Crystal, System, Functional, Remark, Initial-state O 1s core-level binding energy shift relative to the O average in the defect-free film [eV], Initial-state O 1s core-level binding energy shift relative to the same atom in the defect-free structure [eV]
amorphous In-Zn oxide (In:Zn = 1:3), "O atom (bonded to 1 In and 3 Zn; 3.73 Å from the defect) at an O vacancy with one H 3.4 Å away (charge -1; as H on metal; the missing O was bonded to 4 Zn; the metals nearest to the vacant site are In at 1.8 Å, Zn at 1.9 Å, Zn at 1.9 Å, Zn at 2.7 Å and Zn at 3.1 Å)", DFT (r2SCAN), "not checked against measurements; a learned potential made the glass; it may ionize in a larger cell; metals trap two of the electrons, and in HSE06 such forms are almost never as stable as charge +1; without the cell's charged background, about 0.2 eV higher per unit of positive charge; with the core hole its sign may differ", -0.26, -0.13
amorphous InGaO_x (In/Ga = 2/1), "O atom (bonded to 2 In and 1 Ga; 3.40 Å from the defect) at interstitial H (charge +1; as a hydroxyl; nearest metals In at 2.4 Å, In at 2.4 Å, In at 2.7 Å, Ga at 2.7 Å and Ga at 2.9 Å)", DFT (r2SCAN), "not checked against measurements; a learned potential made the glass; without the cell's charged background, about 0.2 eV higher per unit of positive charge; with the core hole its sign may differ", -0.34, 0.07